DFT results

MgCu4Te2Se3 in No. 1 by AM05 => DOS within ~0.2 eV of EF 0.670 states/eV per atom
LaYGa2 in P4/mmm by HISS => calculated energy gap 0.0 eV
ScAgAl in No. 38 by OFR2 => DOS within ~0.4 eV of EF 0.661 states/eV per atom
BiSbGeO5 in Cm, +1.6% uniaxial strain along [001] by DFT (PBEsol) => low-frequency dielectric constant 37